DFT results

| Formula | Space group | Functional | Remark | E<sub>f</sub> [eV per atom] |
|---|---|---|---|---|
| C14H20CuF12N2O2 | P2/c | BEEF-vdW | doubtful: it includes the strain energy of another functional's geometry | -0.67 |
| Hf2SnGeO8 | Cmmm | PBEsol | - | -2.67 |
| RuPd<sub>3</sub> | Pm-3m | WC | - | 0.20 |
| TiAuNiGa | F-43m | LAK | - | -0.27 |